Computed values

Crystal  Symmetry  System  expt.  Theory  Remark  Maximum local spin moment [Bohr magnetons]
trigonal LaGdO2S  P3m1, No. 156  -  -  PBE  -  6.773
matlockite-type BaFBr  P4/nmm  neutral F vacancy, 24-atom cell  -  PBEsol  -  0.031
cubic barium nickel tungstate  Fm-3m, No. 225  -  ordered moment = 2.3 μB (perovskite, for Ni, neutron diffraction)  PBE  -  1.658
GdH3O3  P63/m  (0001) surface, 9.1 Å film  -  PBE  -  6.794
orthorhombic HfVO4  Cmmm, No. 65  -  -  HSEsol  -  0.818
GeCrTe3  R-3  sheet, 1 layer  -  PBE+D3(BJ)  -  2.818
tetragonal Ti2Pt2GeSi  P-4m2, No. 115  neutral V_Ti defect (site 1 of 2), under -0.75% of biaxial strain in the (001) plane, 48-atom cell  -  r2SCAN  -  0.113
tetragonal manganese sulfide  I-4m2, No. 119  under +2% of biaxial strain in the (001) plane  unstrained MnS (α, Fm-3m): ordered moment = 5 μB (for Mn, 4.2 K)  PBE  -  4.047
monoclinic MnIrBr6  C2/c, No. 15  -  -  LDA  -  3.663
orthorhombic Zr2TaRuO8  Imm2, No. 44  -  -  SCAN  -  0.825
CdCl2-type nickel chloride  -  2D sheet, 2 layers  -  PBE+D3(BJ)  -  1.473
SiC  Imm2  neutral Si vacancy, under +2.25% of biaxial strain in the (110) plane, 32-atom cell  -  PBE  doubtful  0.199
trigonal AlCu2InO4  P-3m1, No. 164  neutral V_Cu defect, 32-atom cell  -  PBE  -  0.133
monoclinic CoC2N2S2  C2/m, No. 12  2D sheet, 1 layer  -  rev-vdW-DF2  -  0.775
trigonal InAlN2  P3m1, No. 156  C_N defect (next to 4 Al), 6.25% C  -  LDA  -  0.484
monoclinic FeNi5O6  C2/m, No. 12  Li_Ni defect (site 1 of 3), 1 in 10  -  PBE  not the ground state  3.626
MgMnF4  Cmmm  -  -  PBE  -  4.583
Al2O3  R3m  Zn substituting for Al (5-fold site), 1 in 14  -  r2SCAN  -  0.201
cubic Mg16O15N  Im-3m, No. 229  -  -  SCAN  -  0.485
triclinic Ti3VO8  P1, No. 1  neutral native vanadium interstitial, 36-atom cell  -  PBEsol  doubtful  1.621
rhombohedral CoFe  R-3m, No. 166  (11-20) surface plane, 3.7 Å film  -  PBEsol  -  2.842
monoclinic chromium(II) fluoride  P2_1/c, No. 14  (010) surface plane, 4.6 Å film  -  HSE06  -  3.758
orthorhombic MgPtMnO4  Imma, No. 74  -  -  PBEsol  -  3.547
CoGa2O4  I41/amd  -  -  PBE  -  2.538